Formula  Symmetry  Case  Theory  Remark  Result
trigonal HfCrAs  P31m  -  AM05  -  density of states within about 0.4 eV of the Fermi energy 0.754 states/eV per atom
tetragonal TiPd5Sb  P4/mmm  -  HSEsol  -  density of states within about 0.4 eV of the Fermi energy 0.382 states/eV per atom
ScAg2In  Fm-3m  -  DFT-r2SCAN  doubtful  density of states within about 0.4 eV of the Fermi energy 0.431 states/eV per atom
orthorhombic Li5Sc3  Cmmm  -  DFT (LDA)  -  density of states within about 0.4 eV of the Fermi energy 1.184 states/eV per atom
GeSiC  I-4m2  P substituting for Si, 1 in 10  DFT-HSE06  -  density of states within about 0.4 eV of the Fermi energy 0.094 states/eV per atom
rhombohedral Zr2AlC  R-3m  neutral Al-site vacancy, supercell of 28 atoms  DFT-HSE06  -  density of states within about 0.4 eV of the Fermi energy 0.318 states/eV per atom
rhombohedral CoPt3Se8  R-3m  -  DFT-PBEsol  -  density of states within about 0.4 eV of the Fermi energy 0.405 states/eV per atom
cubic Ni2As  Fm-3m  Ga substitutional on As, dopant: Ga, 25%  HISS  -  density of states within about 0.4 eV of the Fermi energy 0.492 states/eV per atom
tetragonal Cu5SnAs  P4/mmm  -  DFT-r2SCAN  -  density of states within about 0.4 eV of the Fermi energy 0.261 states/eV per atom
orthorhombic Ti5Si2Bi  Fmmm  -  DFT-PBEsol  -  density of states within about 0.4 eV of the Fermi energy 1.017 states/eV per atom
HfTiMoC2N  Imm2  -  DFT-r2SCAN  -  density of states within about 0.4 eV of the Fermi energy 0.353 states/eV per atom; alloy formation enthalpy from the Imm2 parent compounds Hf2MoC2N and Ti2MoC2N 2.612 meV atom⁻¹
orthorhombic Ti3CrN4  Pmmm  neutral Ti-site vacancy (site 1 of 2), supercell of 32 atoms  DFT-PBEsol  -  density of states within about 0.4 eV of the Fermi energy 0.418 states/eV per atom; near-EF spin polarization -1.11 %; total magnetic moment per cell 6.942 Bohr magnetons; largest local spin magnetic moment μ_spin 1.751 Bohr magnetons
trigonal Ti2Ta2AlC3  P3m1  O substitutional on C (site 4 of 6), dopant: O, 4.17%  r2SCAN+SOC  -  density of states within about 0.4 eV of the Fermi energy 0.297 states/eV per atom
trigonal In3Cu2Co2Sb3  P3m1  -  HISS  -  density of states within about 0.4 eV of the Fermi energy 0.306 states/eV per atom
orthorhombic HfTi7C2N2  Pmm2  P substitutional on C (site 2 of 2), 1 out of 8  DFT-PBEsol  -  density of states within about 0.4 eV of the Fermi energy 0.577 states/eV per atom
orthorhombic RuRhAl12  Amm2  neutral Rh-on-Al antisite defect (next to 10 Al and 1 Ru), supercell of 28 atoms  DFT-HSE06  -  density of states within about 0.4 eV of the Fermi energy 0.227 states/eV per atom